Computed values

[r2SCAN] LiNpBe2H8 [P-3m1]: net spin moment = 0.33 μB per atom
[r2SCAN] silver indium sulfide (AgInS2) [R-3m, rhombohedral]: S 3p-band center vs. VBM (occupied states) = -2.33 eV
[r2SCAN] Sr2PtZn [P2_1/m, monoclinic]: imaginary part of the interband dielectric function at 0.5 eV = 34, imaginary part of the interband dielectric function at 0.75 eV = 32, imaginary part of the interband dielectric function at 1 eV = 24, imaginary part of the interband dielectric function at 1.25 eV = 17, imaginary part of the interband dielectric function at 1.5 eV = 13, imaginary part of the interband dielectric function at 2 eV = 12
[r2SCAN] Ti3TcRh2 [P4/mmm]: EFG Vzz (Tc) = 6.98 ×10²¹ V/m², EFG asymmetry (Tc) = 0.00, magnitude of the Tc quadrupole coupling constant = 21.8 MHz, highest zero-field quadrupole resonance frequency of the Tc nuclei = 3.63 MHz, EFG Vzz (Rh) = -4.94 ×10²¹ V/m², EFG asymmetry (Rh) = 0.00
[r2SCAN] VCrC [P21212]: formation energy from the elements = -0.28 eV per atom
[r2SCAN+U] magnesium manganite (MgMn2O4) [Cm, monoclinic]: energy above the convex hull = 18 meV atom⁻¹, crystallographic density Dx = 4.38 g/cm^3
[r2SCAN] Hf3Fe2Ru [P4/mmm, tetragonal]: electron occupation of the 5d subshell per hafnium atom = 3.0, DOS-weighted average of E − EF over occupied Hf 5d states = -2.48 eV, electron occupation of the 3d subshell per iron atom = 6.9, DOS-weighted average of E − EF over occupied Fe 3d states = -1.56 eV, electron occupation of the 4d subshell per ruthenium atom = 7.4, DOS-weighted average of E − EF over occupied Ru 4d states = -2.70 eV
[r2SCAN] Ba3InAlGe2 [Imm2, orthorhombic]: Ba 5d PDOS at EF (states/eV/Ba atom) = 0.54, In 5s PDOS at EF (states/eV/In atom) = 0.035, In 5p PDOS at EF (states/eV/In atom) = 0.26, Al 3p PDOS at EF (states/eV/Al atom) = 0.26, Ge 4s PDOS at EF (states/eV/Ge atom) = 0.008, Ge 4p PDOS at EF (states/eV/Ge atom) = 0.17